First-principles data

CrSn₂ [Fddd]; DFT-PBEsol; calculated band gap Eg 0.0 eV
PdAu₂In₆ [C2/m], atomic ordering with C2/m symmetry; DFT-PBEsol; ΔHf -0.3 eV per atom
MoNb₂AlC₃ [R3m]; PET-OMat-S (machine-learned potential); softest optical mode frequency at q = 0 (negative if unstable) 44.24 cm⁻¹
La₄PTe₃ [Cmmm]; DFT-PBEsol; mean atomic volume 31 Å3/atom